First-principles data

harmonic transition-state theory on r2SCAN+rVV10//rev-vdW-DF2 predicts that the reaction Rh(acac)3* → Rh(CH3C(O)CHC(CH2)O)(acac)2* + H* on Rh(111) precovered with 2.5 CH3 per nm² (1.57 nm² cell, acac: acetylacetonate) (remark: the same calculation in rev-vdW-DF2 missed its lab check on clean surfaces' barriers; the search may have missed a lower arrangement of the layer; the slab's lower magnetic state isn't used; may be too fast, as any rise to the separated fragments isn't counted) has a log10 of the forward rate constant in s⁻¹ (200 °C) of 10.6, a log10 of the forward rate constant in s⁻¹ (300 °C) of 11.1 and a log10 of the forward rate constant in s⁻¹ (400 °C) of 11.5. harmonic transition-state theory on rev-vdW-DF2 gives NH3(ads) → NH2(ads) + H(ads) on Ir(111) at a NH precoverage of 5.8 nm⁻² (cell cross-section 1.03 nm^2) (remark: this method missed its lab check on clean surfaces' barriers) a log10 of the forward rate constant in s⁻¹ (200 °C) of 3.4, a log10 of the forward rate constant in s⁻¹ (300 °C) of 5.0, a log10 of the forward rate constant in s⁻¹ (400 °C) of 6.1, a log10 of the backward rate constant in s⁻¹ (300 °C, per site at unit coverages) of 7.7 and a log10 of the reaction probability per collision from the gas (300 °C, if the layer doesn't block it) of -5.8. harmonic transition-state theory on rev-vdW-DF2 gives oxygen atom transfer from the adsorbed CH(O)CHCHCHCH ring to the Ru(10-11) surface to leave adsorbed Cp (remark: this method missed its lab check on barriers) a log10 of the forward rate constant in s⁻¹ (200 °C) of 7.9, a log10 of the forward rate constant in s⁻¹ (300 °C) of 8.9, a log10 of the forward rate constant in s⁻¹ (400 °C) of 9.5 and a log10 of the backward rate constant in s⁻¹ (300 °C, per site at unit coverages) of -3.3. harmonic transition-state theory on optB88-vdW//rev-vdW-DF2 predicts that the reaction cyclo[C(CCH)CHCHCHCHCH]* → cyclo[C(CCH)CCHCHCHCH]* + H* on Mo(110) (remark: the same calculation in rev-vdW-DF2 missed its lab check on barriers) has a log10 of the forward rate constant in s⁻¹ (200 °C) of 3.1, a log10 of the forward rate constant in s⁻¹ (300 °C) of 4.8, a log10 of the forward rate constant in s⁻¹ (400 °C) of 6.1, a log10 of the backward rate constant in s⁻¹ (300 °C, per site at unit coverages) of 5.5 and a log10 of the reaction probability per collision from the gas (300 °C) of 0.0. harmonic transition-state theory on RPBE//rev-vdW-DF2 predicts that O–P bond cleavage in adsorbed PO, leaving O* and P*, on θ-CuAl2(001) with Al termination (remark: the surface itself rearranges) has a log10 of the forward rate constant in s⁻¹ (200 °C) of 8.1, a log10 of the forward rate constant in s⁻¹ (300 °C) of 8.9, a log10 of the forward rate constant in s⁻¹ (400 °C) of 9.6 and a log10 of the backward rate constant in s⁻¹ (300 °C, per site at unit coverages) of -5.9. harmonic transition-state theory on optB88-vdW//rev-vdW-DF2 predicts that the reaction SiH3SiH2SiH2* → SiH2SiH2* + SiH3* on Si/Ti-terminated C54-TiSi2(131) (axes a < b < c) (remark: the same calculation in rev-vdW-DF2 missed its lab check on barriers; a bond is so stretched that an adsorbate may be little more than its pieces; the path may not begin at the reactant's pose) has a log10 of the forward rate constant in s⁻¹ (200 °C) of 7.9, a log10 of the forward rate constant in s⁻¹ (300 °C) of 8.8 and a log10 of the forward rate constant in s⁻¹ (400 °C) of 9.4. harmonic transition-state theory on r2SCAN+rVV10//rev-vdW-DF2 predicts that the reaction TiCp(NH)Cl2* → TiCpCl2* + NH* on N/Ti-terminated TiN(100) (remark: the same calculation in rev-vdW-DF2 missed its lab check on barriers; a lower path, on which other bonds change too, may exist; a much lower path may exist) has a log10 of the forward rate constant in s⁻¹ (200 °C) of -10.3, a log10 of the forward rate constant in s⁻¹ (300 °C) of -6.5, a log10 of the forward rate constant in s⁻¹ (400 °C) of -3.9 and a log10 of the backward rate constant in s⁻¹ (300 °C, per site at unit coverages) of -1.2. harmonic transition-state theory on rev-vdW-DF2 predicts that *NbCl5 + *SiI3 → *NbCl4 + *SiClI3 on Si-terminated NbSi2(10-12) (remark: this method missed its lab check on barriers; a lower path, on which other bonds change too, may exist; further bonds break past the saddle) has a log10 of the forward rate constant in s⁻¹ (200 °C, per site at unit coverages) of 0.9, a log10 of the forward rate constant in s⁻¹ (300 °C, per site at unit coverages) of 2.9, a log10 of the forward rate constant in s⁻¹ (400 °C, per site at unit coverages) of 4.3 and a log10 of the backward rate constant in s⁻¹ (300 °C, per site at unit coverages) of 9.3. harmonic transition-state theory on rev-vdW-DF2 predicts that CNH2(ads) → NH2(ads) + C(ads) on mixed-terminated (Co/Si) CoSi(100) (remark: this method missed its lab check on barriers) has a log10 of the forward rate constant in s⁻¹ (200 °C) of -1.0, a log10 of the forward rate constant in s⁻¹ (300 °C) of 1.4 and a log10 of the forward rate constant in s⁻¹ (400 °C) of 3.1. harmonic transition-state theory on r2SCAN+rVV10//rev-vdW-DF2 gives the reaction Al(CH3)2ClF* → Al(CH3)2F* + Cl* on Al-terminated Al3Ti(110) (remark: the same calculation in rev-vdW-DF2 missed its lab check on barriers) a log10 of the forward rate constant in s⁻¹ (200 °C) of 6.8, a log10 of the forward rate constant in s⁻¹ (300 °C) of 7.8, a log10 of the forward rate constant in s⁻¹ (400 °C) of 8.5 and a log10 of the backward rate constant in s⁻¹ (300 °C, per site at unit coverages) of 8.4. harmonic transition-state theory on rev-vdW-DF2 gives the surface reaction SiH2Cl(a) → SiH2(a) + Cl(a) on the Si termination of hexagonal MoSi2(10-11) (remark: this method missed its lab check on barriers; a pose with a barely broken bond is lower; the path may rise further; only an estimate, as no saddle converged) a log10 of the forward rate constant in s⁻¹ (200 °C) of 11.8, a log10 of the forward rate constant in s⁻¹ (300 °C) of 11.8 and a log10 of the forward rate constant in s⁻¹ (400 °C) of 11.8. harmonic transition-state theory on r2SCAN+rVV10//rev-vdW-DF2 gives H atom transfer from adsorbed CH2OH to the Si-terminated NiSi2(111) surface, leaving HCHO* (remark: the same calculation in rev-vdW-DF2 missed its lab check on barriers) a log10 of the forward rate constant in s⁻¹ (200 °C) of 2.0, a log10 of the forward rate constant in s⁻¹ (300 °C) of 3.7, a log10 of the forward rate constant in s⁻¹ (400 °C) of 4.9 and a log10 of the backward rate constant in s⁻¹ (300 °C, per site at unit coverages) of 1.4. harmonic transition-state theory on RPBE//rev-vdW-DF2 predicts that C2H5* → CH3CH* + H* on Co/Si-terminated CoSi2(110) has a log10 of the forward rate constant in s⁻¹ (200 °C) of 7.2, a log10 of the forward rate constant in s⁻¹ (300 °C) of 8.2, a log10 of the forward rate constant in s⁻¹ (400 °C) of 8.8 and a log10 of the backward rate constant in s⁻¹ (300 °C, per site at unit coverages) of 8.4. harmonic transition-state theory on rev-vdW-DF2 gives the reaction TiBr* + H* → Ti* + HBr* on Al-terminated γ-TiAl(110) (remark: this method missed its lab check on barriers; only an estimate, as no saddle converged) a log10 of the forward rate constant in s⁻¹ (200 °C, per site at unit coverages) of -14.3, a log10 of the forward rate constant in s⁻¹ (300 °C, per site at unit coverages) of -9.5, a log10 of the forward rate constant in s⁻¹ (400 °C, per site at unit coverages) of -6.1 and a log10 of the backward rate constant in s⁻¹ (300 °C, per site at unit coverages) of 12.0. harmonic transition-state theory on rev-vdW-DF2 predicts that Al(N(CH3)2)Cl(ad) dissociation to AlCl(ad) + N(CH3)2(ad) over RuAl(100) with Al termination (remark: this method missed its lab check on barriers) has a log10 of the forward rate constant in s⁻¹ (200 °C) of 2.3, a log10 of the forward rate constant in s⁻¹ (300 °C) of 4.2, a log10 of the forward rate constant in s⁻¹ (400 °C) of 5.6 and a log10 of the backward rate constant in s⁻¹ (300 °C, per site at unit coverages) of 9.9. harmonic transition-state theory on r2SCAN+rVV10//rev-vdW-DF2 gives the reaction AlH(CH2CHCH2)* → Al(CH2CHCH2)* + H* on Al/Ni-terminated NiAl(110) (remark: the same calculation in rev-vdW-DF2 missed its lab check on barriers) a log10 of the forward rate constant in s⁻¹ (200 °C) of 12.4, a log10 of the forward rate constant in s⁻¹ (300 °C) of 12.5, a log10 of the forward rate constant in s⁻¹ (400 °C) of 12.6 and a log10 of the backward rate constant in s⁻¹ (300 °C, per site at unit coverages) of 10.9.